Simulation summary

α-cristobalite SiO2(101) surface with 4.9 single silanols/nm², etch step (*CH2)SiF2(CH3) + HF(g) → *CH3 + SiF3(CH3)(g) (HF breaking the last Si-C back bond), simulation box with 1.63 nm² in-plane area / transition-state theory on HSE06-D3(BJ)//r2SCAN+rVV10 (remark: r2SCAN+rVV10 missed its lab check on barriers) / log10 of the reaction rate per free site in s⁻¹ from the gas phase at 1 Torr and 25 °C: -19.8 / log10 of the reaction rate per free site in s⁻¹ from the gas phase at 1 Torr and 250 °C: -10.1 / log10 of the reaction rate per free site in s⁻¹ from the gas phase at 1 Torr and 600 °C: -4.9 / log base 10 of the per-second reaction rate constant of the adsorbed species at 25 °C: -19.3 / log base 10 of the per-second reaction rate constant of the adsorbed species at 250 °C: -5.7 / log base 10 of the per-second reaction rate constant of the adsorbed species at 600 °C: 1.6
polar orthorhombic (Pca21) HfO2 with Ba on 3.12% of the cation sites and compensating vacancies on 1.56% of the O sites, (001) film at -1% biaxial strain, one quasi-random Hf31BaO63 cell, uniform polarization reversal with oxygen crossing the cation planes, through Pbcm / r2SCAN+rVV10 / average displacement of the anions with respect to the cations: 0.660 Å / effective charge per anion over the polarisation reversal path: -2.02 e
C in Fd-3m, interstitial Co, charge -1, no free-carrier scattering / r2SCAN + T-matrix and Boltzmann transport (remark: this method missed its lab check on dopants that give free carriers; rough, as it's largely extrapolated to long waves) / κ_lat(300 K) at a defect concentration of 1×10²¹ cm⁻³: 110 W/m·K
gaseous SOCl2⁺, doublet, cation of: thionyl chloride / ωB97X-D3(BJ) / energy of zero-point vibrations: 0.204 eV